Simulation summary

Task: estimate the PW6B95-D3(BJ)//ωB97X-D3(BJ) result for the gas-phase insertion pathway from WOCl4 + SiF2 to WO(SiClF2)Cl3 (remark: the same calculation in ωB97M-V missed its lab check on transition metals' reaction enthalpies).
Answer: ΔH_r(T = 298 K) -158.6 kJ/mol

Task: estimate the PBE0-D3(BJ) result for the gas-phase reaction Sn(hmds)2 + NH3 → Sn(NH2)(hmds) + SiMe3(NHSiMe3) (hmds: bis(trimethylsilyl)amido) (remark: not checked against measurements).
Answer: 298 K reaction enthalpy 5.7 kJ/mol and entropy of reaction, ΔS_rxn (T = 298 K, P = 1 bar) 84 J/(mol K)

Q: What does RPBE//PBE0-D3(BJ) give for the gas-phase reaction CO2 → CO + O (remark: not checked against measurements)?
A: The ΔH_r(T = 298 K) is 561.0 kJ/mol.

Q: What does optB88-vdW//PBE0-D3(BJ) give for the gas-phase reaction SiH3N(C(CH3)(NCH(CH3)2))(CH(CH3)2) → SiH3N(C(CH3)(NCHCH3))(CH(CH3)2) + CH3 (remark: not checked against measurements)?
A: The ΔH_r(T = 298 K) is 289.5 kJ/mol.

Task: estimate the r2SCAN+rVV10//PBE0-D3(BJ) result for the gas-phase reaction AlFI2 → AlF + I2 (remark: not checked against measurements).
Answer: ΔH_r(T = 298 K) 348.8 kJ/mol

Q: What does CCSD(T)//ωB97X-D3(BJ) give for the gas-phase ligand exchange Ti(N(CH3)2)2Cl2 + AlH3 → TiH(N(CH3)2)Cl2 + AlH2(N(CH3)2) (remark: not checked against measurements)?
A: The ΔH_r(T = 298 K) is 35.8 kJ/mol.

Q: What does ωB97M(2)//PBE0-D3(BJ) give for the gas-phase reaction Pd(iPr-amd)2 + H2O → Pd(OH)(iPr-amd) + HiPr-amd (iPr-amd: N,N'-diisopropylacetamidinato) (remark: not checked against measurements)?
A: The 298 K reaction enthalpy is 118.3 kJ/mol.

Q: What does PBE0-D3(BJ) give for the gas-phase reaction Al(CH3CH(CH2)CH3)2Br → Al(CH3CH(CH2)CH3)Br + CH3CH(CH2)CH3 (remark: not checked against measurements)?
A: The ΔH_r(T = 298 K) is 310.4 kJ/mol and the ΔS_reaction (T = 298 K, P = 1 bar) is 203 J/(mol K).